HSEsol predicts that lead zirconium titanium oxide (Pb3ZrTi2O9) [#99] has a computed widest gap near the Fermi level of 3.135 eV and a computed gap between filled and empty levels of 3.135 eV.
PBE predicts that a neutral Sc interstitial in ScInGa2O6 [P-3m1] (30-atom cell) has a computed widest gap near the Fermi level of 1.720 eV and a computed gap between filled and empty levels of 0.000 eV.
HSE06@PBE gives Mg2GeSiN4 [#4] a computed widest gap near the Fermi level of 5.062 eV and a computed gap between filled and empty levels of 5.062 eV.
PBE gives the Al_{C} defect in SiCO4 [#20] (on 1 of 4 sublattice sites) a computed widest gap near the Fermi level of 6.353 eV and a computed gap between filled and empty levels of 0.000 eV.